ordered Cs1.5RbK0.5As [P3m1] by r²SCAN+rVV10 → electron effective mass in the ab plane 0.21 mₑ, electron effective mass along the c axis 0.18 mₑ